Simulation summary

Compound	Symmetry	System	lab value	Functional	Remark	Result
In₂GaAlSb₃P	Cm, monoclinic	-	-	hybrid DFT (HSE06)	-	effective mass of electrons 0.06 m₀
PtAu	R-3m, rhombohedral	with the lattice vectors of PtPd	-	DFT (PBEsol)	-	average nearest-neighbor distance 2.749 Å; mean bond length between the Au site and its 12 nearest neighbours 2.751 Å
BaCa₃Zn₂	P4mm, tetragonal	-	-	optB86b-vdW	-	calculated band gap 0.00 eV
Al2IClBr4	P1	-	-	PET-OMat-S+D3(BJ) (machine-learned potential)	without LO-TO splitting	maximum zone-center phonon frequency (no LO-TO splitting) 376 cm⁻¹
ZrPd₈	I4/mmm, tetragonal	-	-	AM05	-	DOS within ~0.4 eV of E_F 0.923 states/eV per atom
alpha-B	R-3m	-	B (amorphous): smallest direct gap = 1.38 eV (film, from spectral dependence of imaginary permittivity, optical constants)	DFT (PBEsol)	-	calculated minimum direct band gap 1.670 eV
InGa₄P₄Sb	R3m, rhombohedral	-	-	DFT (r2SCAN)	-	lattice parameter along the a axis 4.013 Å; unit-cell edge length c 49.33 Å; D_calc 4.628 g/cc; average nearest-neighbor distance 2.392 Å; shortest bond length from Ga to its first coordination sphere 2.347 Å; longest Ga–neighbour distance in the first coordination sphere 2.545 Å
MgCu5	P-62m	-	-	TM	-	calculated band gap 0.00 eV